DFT results

Compound  Symmetry  System  Functional  Remark  Result
CdCa3  Pm-3m, cubic  -  r²SCAN+SOC  -  DOS within ~0.2 eV of EF 1.069 states/eV per atom
ordered Cs0.5Li0.5CuBr2  I222, orthorhombic  -0.5% uniaxial strain along [100]  r2SCAN meta-GGA  -  longest Li bond length in the first coordination shell 2.550 angstrom; mean transverse strain ε_trans 0.197 %
AgLuSSe  R-3m, rhombohedral  -3% biaxial strain in the (11-20) plane  DFT (PBEsol)  without LO-TO splitting  ω_max(Γ) 308 cm-1
ZrPdGe  P63mc  -  r2SCAN meta-GGA  doubtful  ρph(300 K) in the ab plane 51.04 micro-ohm cm; phonon contribution to the c-axis resistivity at 300 K 126.8 micro-ohm cm; electron-phonon mass enhancement parameter λ 0.368; mean free path of electrons at 300 K 19.14 nm